DFT results

r²SCAN+rVV10 predicts that a free-standing (100) film of 6 cation layers cut from polar orthorhombic (Pca21) ZrO2 (polar axis c, with 1 HF taken up on each face per 26 Å² cell) (remark: not checked against measurements) has an ECN of cation layer 1 from each surface, averaged over the two sides of 6.1, an ECN of cation layer 2 from each surface, averaged over the two sides of 6.6 and an ECN of cation layer 3 from each surface, averaged over the two sides of 6.7.

r²SCAN+rVV10 gives a free-standing (001) film of 6 cation layers cut from tetragonal (P42/nmc) HfO2 (indexed on a 3.6 × 3.6 × 5.2 Å cell, at +3% biaxial strain, bare, held to its symmetry) (remark: not checked against measurements; keeps its phase only while its symmetry is held) an ECN of cation layer 1 from each surface, averaged over the two sides of 4.6, an ECN of cation layer 2 from each surface, averaged over the two sides of 5.7 and an ECN of cation layer 3 from each surface, averaged over the two sides of 6.1.

r²SCAN+rVV10 gives a freestanding Hf₀.₅Zr₀.₅O₂ membrane with (101) faces and 8 cation layers, derived from the polar oIII polymorph (Pca2_1) (polarization along the c axis, alternating Hf/Zr layers, OH⁻ added to the positive side and H⁺ to the negative side, 2 of each per 37 Å² surface cell) (remark: not checked against measurements; it may have no barrier to the lower form; only metastable) an effective coordination number (ECoN) of cation layer 1 from the positive polar face of 5.0, an effective coordination number (ECoN) of cation layer 2 from the positive polar face of 6.5, an effective coordination number (ECoN) of cation layer 3 from the positive polar face of 7.0, an effective coordination number (ECoN) of cation layer 4 from the positive polar face of 6.8, an effective coordination number (ECoN) of cation layer 5 from the positive polar face of 6.6 and an effective coordination number (ECoN) of cation layer 6 from the positive polar face of 6.8.

r²SCAN+rVV10 predicts that a free-standing (0001) film of 2 cation layers cut from wurtzite (P63mc) GaN (2×2 cell, with 3 × (OH⁻ added on the positive face and H⁺ added on the negative face) per 35 Å² cell) (remark: not checked against measurements) has an effective coordination number (ECoN) of cation layer 1 from the positive polar face of 3.9 and an effective coordination number (ECoN) of cation layer 2 from the positive polar face of 3.9.